Computed values

SnCl4 adsorption on Si(100)-2×1 with a single H on each atom of every dimer, molecular adsorption, coverage 0.85 nm⁻² / HSE06-D3//r2SCAN+rVV10 (remark: not checked against measurements; at best metastable, as a reacted form is lower in r2SCAN+rVV10) / adsorption energy (negative if bound): -0.57 eV
Sn(NMe2)4 adsorbed on amorphous SiO2 with 4.1 Si-CH3 per nm², molecular adsorption, coverage 0.69 nm⁻² / rev-vdW-DF2//r2SCAN+rVV10 (remark: not checked against measurements; one small patch, and a learned potential made the glass) / adsorption energy (negative if bound): -0.73 eV
(3-aminopropyl)triethoxysilane adsorbed on hydroxylated monoclinic HfO2(-111), with 2.3 terminal OH and 2.3 bridging OH per nm², molecular adsorption, coverage 0.76 nm⁻² / HSE06-D3//r2SCAN+rVV10 (remark: not checked against measurements; partly dissociated, with a bond stretched by over 18%; a bond of the surface opens) / adsorption energy (negative if bound): -2.99 eV
EtSH adsorbed on hydroxylated α-Al2O3(0001), with 15.3 bridging OH per nm², molecular adsorption, coverage 0.73 nm⁻² / r2SCAN+rVV10 (remark: not checked against measurements) / adsorption energy (negative if bound): -0.58 eV